{"compound": "OH-terminated amorphous SiO2 (4.1 OH nm⁻²)", "system": "tricarbonyl(1,3-cyclohexadiene)ruthenium adsorbed on a full inhibitor layer of (dimethylamino)trimethylsilane (bound by SiMe3(NMe2) + H* → SiC3H9* + C2H7N; 2.8 per nm²), supercell area 1.45 nm², p_gas = 10 Pa", "method": "transition-state theory on ωB97M-V//r²SCAN+rVV10", "remark": "not checked against measurements; one patch of a glass that a learned potential made; the slab has a lower form; with estimated vibrations", "log10 of the equilibrium fractional coverage of the molecular (non-dissociated) precursor state at 250 °C, ignoring its reactions": -8.8}